Computed values

- H interstitial in amorphous In-Ga-Zn-O (In:Ga:Zn = 1:3:2), charge -1, as a hydroxyl whose O is bonded to Ga at 1.87 Å, with the next O 2.21 Å from H: DFT (r2SCAN) (remark: a learned potential made the glass; this method's wavenumbers just missed their lab check) O-H stretching mode frequency (harmonic) 3670 cm^-1, O–H bond distance 0.969 angstrom, net atomic charge of H from Bader analysis 0.58 e
- gas-phase dissociative ionization e⁻ + AlMe(NEtMe) → Al(NEtMe)⁺ + CH3 + 2 e⁻: PBE0-D3(BJ)//ωB97X-D3(BJ) (remark: not checked against measurements) thermochemical threshold Eth(0 K) 9.33 eV